Simulation summary

Pd atom at the [1-100]-axis symmetric tilt grain boundary on the (11-21) plane of hcp Ru, Ru substitutional site, 3.2 Å off the boundary plane, 1 solute/0.84 nm²; r2SCAN (remark: this method missed its lab check); dopant or impurity segregation energy, bulk Ru substitutional site as zero (negative if trapped) -0.03 eV
HfO2 on SiO2 (both amorphous), Hf atom (bonded to 8 O at 2.04 to 2.34 Å; 3.2 Å from the defect's centre; 2.0 Å into the amorphous HfO2 from the interface) at interstitial O (charge 0; 3.4 Å into the amorphous HfO2 from the interface) in a stack; HSE06 (remark: one small model of the interface); ground-state IAO charge of Hf 1.57 e
ligand-transfer intermediate in the gas-phase reaction TiHCl3 + BH3 → TiH2Cl2 + BH2Cl, singlet spin state, old bonds retained alongside the new; PBE0-D3(BJ)//ωB97X-D3(BJ) (remark: not checked against measurements); ΔH_298 with respect to the isolated reactants -101.8 kJ/mol
the reaction HCl* → Cl* + H* on Al/Rh-terminated RhAl(110) precovered with 6.9 Cl per nm², 1.01 nm² cell; r²SCAN+rVV10//rev-vdW-DF2 (remark: not checked against measurements; an adsorbed state may be short-lived); reaction energy E_rxn, non-interacting separate adsorbates -0.86 eV
Pca2_1 ZrO2 (001) slab in vacuum (6 cation layers), P ∥ c, 1×2 supercell of area 53 Å², 2 OH⁻/H⁺ adsorbate pairs on the +/− polar faces, 2 Nd on Zr sites plus 1 V_O, dopants in the first cation layer at the + face; r²SCAN+rVV10 (remark: not checked against measurements; includes a lasting rearrangement of the host; sensitive to the arrangement of H); Δ[E_vac(+P face) − E_vac(−P face)] on doping -0.28 eV
beta-Ga2O3 in C2/m, Mo on Ga's site, on the Ga site with 6 O neighbours at a mean 2.00 Å, net spin 1 μB at charge +2 and 2 μB at charge +1; r²SCAN + one-dimensional multiphonon theory with HSE06 coupling (remark: the host also self-traps holes; other routes probably dominate; the repulsion is overstated; such values missed their lab check badly, and real capture can be far faster); direct NMP hole capture cross section, 300 K, charge state +1 5.2e-22 cm²
tungsten silicide WSi2 in I4/mmm, C interstitial migration, at the highest saddle for in-plane diffusion in (001), C coordinated by 2 Si and 2 W, host Si displaced off lattice sites; r2SCAN; Bader charge on C -1.86 e; QTAIM atomic basin volume of C 10.5 Å³
tetragonal SrTiO3, substitutional Ag on the Ti site (Ag_Ti), spin-polarized, total moment 2 μB at charge state -1 and 1 μB at charge state -2; HISS + one-dimensional multiphonon theory with HSE06 coupling (remark: depends on the cell's size; may include a distortion of the host itself; from an extrapolated curve; depends on where the coupling is taken; such values missed their lab check badly, and real capture can be far faster); direct multiphonon electron capture cross-section at 300 K, charge state -1 3.1e-18 cm²
Al(CH3)F2 adsorbate on NiAl(100), Al-terminated; rev-vdW-DF2; change in zero-point energy upon adsorption 0.01 eV; Bader charge on the adsorbate (net) -1.04 e; adsorption-induced work function change at a coverage of one adsorbate per 1.0 nm² 0.07 eV; maximum harmonic vibrational wavenumber of the adsorbate 3016 cm^-1
zinc oxide ZnO, Na interstitial (Na_i), defects of charge +1, no scattering by free electrons or holes, mean over crystal directions; PBEsol (partly with r²SCAN force constants) + T-matrix and Boltzmann transport (remark: the same calculation in r2SCAN missed its lab check on dopants that give free carriers; the defect's scattering is probably a little low); lattice thermal conductivity κL (300 K, 1e17 defects/cm³) 46.4 W/(m K); lattice thermal conductivity (LTC) with 1 × 10^18 defects/cm^3 at T = 300 K 46.1 W/(m K); phononic thermal conductivity at 300 K with 1 × 10¹⁹ defects per cubic centimetre 44.1 W/(m K); lattice contribution to the thermal conductivity at 300 K with 1 × 10²⁰ defects per cm³ 32.8 W/(m K); lattice thermal conductivity (LTC) with 1 × 10^21 defects/cm^3 at T = 300 K 14.7 W/(m K)
sapphire (Al2O3), substitutional C on the O site paired with substitutional Cl on the O site (C_O–Cl_O), charge 0, spin 1/2, about C1 symmetry, nucleus: Al with 3 O at 1.76 to 1.87 Å, 1 C at 1.97 Å and 1 Cl at 2.19 Å, 1.97 Å from the atom with the most spin; HSE06 (remark: the isotropic part lacks core polarization); aluminum-27 A-tensor principal value closest to zero 32.5 MHz; principal ²⁷Al hyperfine coupling of second-largest magnitude 32.8 MHz; ²⁷Al principal hyperfine constant Aii (largest in magnitude) 47.7 MHz
clean C54 TiSi2(001) surface, Ti atom (in C9H24N3Ti; bonded to 3 N, and to 2 Si and Ti of the surface) of reacted Ti(NEtMe)4 (split into C9H24N3Ti (on Si and Ti) and C3H8N (on Ti)), at a coverage of 0.64/nm²; PBEsol ΔSCF on r²SCAN+rVV10 geometries (remark: its lab check passed, but had no case like this; the thin slab distorts; the surface is metastable, as it has a lower form; other products may be lower; less sure for a transition metal in a compound); XPS chemical shift of Ti 2p3/2 from the substrate component 1.32 eV
MgAl2O4 spinel in Fd-3m, interstitial Ta, in the growth that favours it most, with chemical potentials relative to the elements of 0 eV for Ta; r²SCAN with HSE06 band edges (remark: a lower state may be missing; not checked against measurements); energy of formation for net charge +2 with the electron chemical potential at the VBM 0.27 eV; energy of formation for net charge +1 with the electron chemical potential at the VBM 5.88 eV; energy of formation for net charge 0 with the electron chemical potential at the VBM 11.99 eV; energy of formation for net charge -1 with the electron chemical potential at the VBM 18.89 eV; energy of formation for net charge -2 with the electron chemical potential at the VBM 26.19 eV
rock salt ZnO with Al on 4.17% of the cation sites and compensating vacancies on 2.08% of the cation sites, stress-free, one quasi-random Zn45Al2O48 cell; HSE06 on r²SCAN+rVV10 geometries (remark: this method missed its lab check); calculated VBM–CBM gap (counting any defect levels) 2.9 eV
SiOCN (amorphous, 11 at% H, model formula Si40O40N18C10H14), reaction Si-O + HCl → Si-Cl + H-O of one molecule with one Si-O bond, one bond selected for low TS and product energies, r = 1.63 Å, CN(attacked Si) = 4 O, CN(leaving O) = 2 Si, angle at the leaving atom 144°; rev-vdW-DF2 on r²SCAN+rVV10 geometries (remark: the same calculation in r2SCAN+rVV10 missed its lab check on reaction energies; the glass is a bond-switching model); E(product) − E(empty glass) − E(free molecule) -0.31 eV
bilayer of MoSiGeN4 (N-Si-N-Mo-N-Ge-N from the bottom) on WSi2N4 midway between AbBcBbA BaAcAaB and AbBcBbA CbBaBbC stacking, sites labeled bottom to top, uppercase for anions and lowercase for cations, strained to the same lattice parameter; HSE06-D3(BJ) on r²SCAN+rVV10 geometries (remark: not checked against measurements; sensitive to the layer spacing, which this method didn't relax); energy relative to the AbBcBbA BaAcAaB stacking 53.72 meV per unit cell
unmodified RuAl (110) surface, ordered monolayer of the phosphonic acid C11H25O3P (R-PO(OH)2 → RPO3H* + ½ H2, R = undecyl), 3.99 × 10¹⁴ molecules/cm², 1 per cell; rev-vdW-DF2 (remark: this kind of calculation missed its lab check; r2SCAN+rVV10's magnetism here may be an artefact; such changes were mostly too negative); Φ_coated − Φ_uncoated -1.08 eV
monoclinic HfO2 in P21/c, Ba on Hf's site next to interstitial F, charge -3, on the O site with 3 Hf at 2.04 to 2.14 Å, atom: F with 3 Hf at 2.19 to 2.59 Å, 7 O at 2.32 to 2.81 Å and 1 Ba at 2.54 Å, part of the defect; HSE06 ΔSCF on r²SCAN geometries (remark: such values missed their lab check, which had only other elements); F 1s XPS chemical shift vs. F on the O site (q = +1) -2.31 eV
amorphous In-Ga-Zn oxide (In:Ga:Zn = 2:3:1), O atom (neighbours Ga at 1.98 Å (which has 5 O), Zn at 2.04 Å (4 O), In at 2.11 Å (5 O), Ga at 2.21 Å (5 O)), defect-free, quenched sample 7, rearranged to a lower form, 1 eV broadening, energy scale calibrated to ZnO's measured peak; LAK with a full core hole on r²SCAN geometries (remark: such values missed their lab check; a learned potential made the glass); X-ray absorption onset E_onset at the O K edge (0.25 Mb criterion) 531.73 eV; O K-edge XAS centroid (528–548 eV) 538.65 eV; E_peak (O K-edge XAS, peak 1 of 3) 534.0 eV; position of the 2nd of 3 oxygen K-edge absorption peaks 537.8 eV; E_peak (O K-edge absorption, peak 3 of 3) 539.5 eV
clean Si(001)-(2×1) apart from the reaction site, reaction GeCl3* → GeCl2* + Cl* (decomposition of an adsorbed fragment; the group's Cl moves to a surface Si atom that is two bonds from its site, and its Ge atom bonds to a surface Si atom that is two bonds from its site) at the two atoms of one dimer (Si-GeCl3 and Si-Cl), surface cell area 2.36 nm²; transition-state theory on HSE06-D3(BJ)//r²SCAN+rVV10 (remark: r2SCAN+rVV10 missed its lab check on barriers; may be too high, as neighbouring dimers tilt alike at a saddle; the path was followed in a higher electronic state; the surface rearranged as it relaxed); log10 k (s⁻¹) for barrier crossing from the initial state of the path, 400 °C 10.5; log10 k (s⁻¹) for barrier crossing from the initial state of the path, 600 °C 11.1; log10 k (s⁻¹) for barrier crossing from the initial state of the path, 800 °C 11.5; log10 k (s⁻¹) for barrier crossing from the initial state of the path, 1000 °C 11.7
Ti_Mo at the (114)[1-10] symmetric tilt grain boundary in C11b MoSi2, solute coverage of one atom per 0.81 nm²; r2SCAN (remark: not checked against measurements; the host has moments that may be an artifact; the fracture surfaces are metastable); solute-induced change in the work of separation per solute atom in the Rice-Wang model, lowest-energy site on either fracture surface (negative = embrittling) -0.35 eV; W_sep(segregated) − W_sep(clean), solute at the lowest-energy site on either fracture surface -0.07 J/m^2; solute segregation energy to the free surface of MoSi2, substitutional bulk reference, most favourable site on either fracture surface (negative favours segregation) -1.04 eV
amorphous indium gallium zinc oxide with an atomic ratio of In:Ga:Zn = 1:1:4, Ga atom (bonded to 4 O; 2.94 Å from the defect) at an O vacancy (charge +2; the missing O was bonded to 1 In, 1 Ga and 2 Zn; nearest metals Zn at 2.1 Å, Zn at 2.3 Å, Ga at 2.3 Å, In at 2.6 Å and Ga at 2.9 Å); r2SCAN (remark: not checked against measurements; a learned potential made the glass; without the cell's charged background, about 0.2 eV higher per unit of positive charge; with the core hole its sign may differ); initial-state Ga 1s core-level shift (CLS) from the mean Ga binding energy in the defect-free film 0.37 eV; Ga 1s binding energy shift in the initial-state approximation, relative to the same atom without the defect 0.13 eV
amorphous In-Zn-O with In:Zn = 1:2, Zn atom (bonded to 4 O; 3.60 Å from the defect) at interstitial H (charge -1; as H on metal; nearest metals Zn at 1.8 Å, In at 2.0 Å, In at 2.1 Å, Zn at 2.9 Å and Zn at 2.9 Å); LAK on r²SCAN geometries (remark: such values missed their lab check; a learned potential made the glass; usually not the lowest form at this charge; includes a lasting rearrangement of the glass); ⁶⁷Zn quadrupolar coupling constant C_Q 28.6 MHz
clean Mo(110), gain peak (mostly the scissor of NH2 bonded to Mo and N) in the infrared difference spectrum (after less before, reacting groups only, field normal to the surface, 20 cm-1 line width) of the step N2H4 → NHNH2* + H* (N2H4 dissociates at a bond to H), 1.1 nm² supercell; r²SCAN+rVV10 (remark: not checked against measurements; the product may have lower forms); IR intensity increase ΔI per cell, as one line of the same peak height 21 km/mol